When a neutral Mg vacancy defect (VMg) in Ba2Mg15Al2 [R-3m, rhombohedral] (Mg-rich limit) is calculated with r²SCAN+rVV10, the defect formation energy is 0.95 eV.
When the V6NiSi (2 0 1) surface [Pm-3, cubic] is calculated with r²SCAN, the work function is 4.29 eV.
We ran the study of adsorption in HSE06 (starting from r²SCAN's structures) on the LaAg2Al2 (1 1 2) surface [P4/nmm, tetragonal] and found that its adsorption energy of O by HSE06 is -2.126 eV.
When the Ta2W3 (1 1 0) surface [I4/mmm, tetragonal] is calculated with r²SCAN, the work function is 4.81 eV.
We ran r²SCAN on the Ba2InGaO5 (1 3 0) surface [Imma, orthorhombic] (remark: perhaps lowered by a distortion) and found that its surface energy is 1.10 J/m².
We ran HSE06 on LiZnPS4 [I-4, tetragonal] and found that its calculated least direct gap is 4.30 eV.
When a neutral Se vacancy in AgMg2AlSe4 [Pmn21] is calculated with r²SCAN, the change of the net moment by a vacancy is 0.00 μB.
When KAgBiCl5 [P-1, triclinic] (non-spin-polarized) is calculated with HSEsol, the calculated band gap is 3.43 eV.
When Sb on the Mo site (SbMo) in orthorhombic Y2Mo3O12 [Pbcn, orthorhombic] is calculated with the study of a defect (r²SCAN, against HSE06's band edges, with one trapped carrier's self-interaction removed), the defect's formation energy in mid-gap, under the growth that favours it is 2.59 eV.
When Mg2CoTa2O8 [C2/c, monoclinic] is calculated with r²SCAN+U, the density is 6.18 g/cm³ and the energy above competing phases is 44 meV/atom.
We ran r²SCAN+rVV10 on the (110) surface of Pd4Cu3Sb [Pmma] and found that its surface energy is 1.80 J/m².
We ran r²SCAN+rVV10 on Li4Ba3As4 [Immm, orthorhombic] and found that its calculated least direct gap is 0.30 eV and its calculated band gap with spin-orbit coupling is 0.20 eV.
When jadeite (NaAlSi2O6) is calculated with r²SCAN+rVV10, for its lowest face, the surface energy is 1.11 J/m² and the ionisation energy of the face is 7.79 eV.
We ran r²SCANh on Y8ZnSc18N27 [P3m1, trigonal] and found that its energy of formation is -1.98 eV per atom.
We ran r²SCAN+rVV10 on ZrAu [P4/mmm] and found that its largest atomic moment is 0.36 μB, its magnetisation is 0.00 T, its size of the spin polarisation at Fermi level is 0.00 % and its lead of parallel spins over the best other order is -8 meV per magnetic atom.
We ran r²SCAN on the (0001) surface of Ac6NpO12 [R-3] and found that its surface energy is 0.68 J/m².
When t-ZrO2 is calculated with r²SCAN, the shear modulus is 71 GPa and the Young's modulus is 188 GPa. Experiment gives it a Young's modulus of 210 GPa (tetragonal, ceramic, Y2O3-stabilised (Y-TZP)). Experiment gives ZrO2 (baddeleyite, P21/c) a shear modulus of 97 GPa.
When Mg30CdZnO32 [P4/mmm] is calculated with r²SCAN, the shear modulus is 127 GPa and the Young's modulus is 303 GPa.
We ran r²SCAN+rVV10 on MgHgCd2Te4 [I-42m, tetragonal] and found that its calculated band gap is 1.22 eV.
We ran r²SCAN+rVV10 on KHoSe2 [R-3m] and found that its bulk modulus is 43 GPa.
We ran r²SCAN on WCo [P6_3/mmc, hexagonal] and found that its density is 15.59 g/cm³, its energy above competing phases is 137 meV/atom, its cohesive energy is 6.21 eV/atom and its states at Fermi level is 0.53 per eV per atom.
When the Pt7Cu (3 3 1) surface [Fm-3m, cubic] is calculated with r²SCAN, the surface energy is 1.99 J/m².
When VMnB3 [Cmcm, orthorhombic] is calculated with r²SCAN, the volume is 8.3 Å³ per atom.
When CaTi4N6 [C2/m] is calculated with r²SCAN, the energy of formation is -1.67 eV per atom.
We ran r²SCAN on the (12-1) surface of Ag2NiMnO4 [P2/c] and found that its adsorption energy of whole H2O in r2SCAN is -0.48 eV.
When the (11-20) surface of TiS [P-6m2] is calculated with r²SCAN, the work function is 3.63 eV.
We ran r²SCAN on Ti8Al24C [R3m, rhombohedral] (non-spin-polarized) and found that its volume is 15.4 Å³ per atom.
When the CdIn2GeN4 (2 3 0) surface [Pmn2_1, orthorhombic] is calculated with r²SCAN+rVV10, the surface energy is 1.71 J/m².
We ran r²SCAN on the Sc5Te8 (1 1 -1) surface [C2/m, monoclinic] and found that its adsorption energy of H by r2SCAN is -0.11 eV, its adsorption energy of NH2 by r2SCAN is -0.13 eV and its adsorption energy of H less that of NH2 by r2SCAN is 0.02 eV.
When the Y3Si2 (2 1 0) surface [P4/mbm, tetragonal] is calculated with r²SCAN, the surface energy is 1.32 J/m².
We ran r²SCAN, averaged at 300 K, over all directions on RbScO2 [P6_3/mmc, hexagonal] and found that its mean hole mass is 3.14 mₑ.
When Ni3Sn-type LaAl3 [P63/mmc] is calculated with r²SCAN, harmonic, the lowest optical phonon at Γ (negative if imaginary) by r2SCAN is 106 cm⁻¹, the highest phonon at Γ without the LO shift by r2SCAN is 330 cm⁻¹, the lowest phonon among the waves that double the cell (negative if imaginary) by r2SCAN is 58 cm⁻¹, the most imaginary phonon (negative, or 0 if there is none) by r2SCAN is 0 cm⁻¹, the top of the phonon spectrum by r2SCAN is 330 cm⁻¹ and the mean phonon frequency by r2SCAN is 202 cm⁻¹.